[hybrid DFT (HSE06)] KRbAsOF5 in Imm2: enthalpy of mixing ΔH_mix from the I4mm end members Rb2AsOF5 and K2AsOF5 = 2.999 meV per atom